First-principles data

Crystal; Space group; Functional; Result
orthorhombic titanium tin oxide Ti₃SnO₈; Immm; r2SCAN meta-GGA; "hole mass (along c) 1.6 m_e; hole mass (along b) 1.8 m_e; hole mass (along a) 2.6 m_e"
triclinic Fe₅Sb(PO₄)₆; P1; r2SCAN+U; "elastic constant (C44) 50.9 GPa; elastic constant (C55) 47.7 GPa; elastic constant (C66) 55.0 GPa; elastic constant (C14) 11.3 GPa; elastic constant (C15) 4.9 GPa; elastic constant (C16) -0.7 GPa"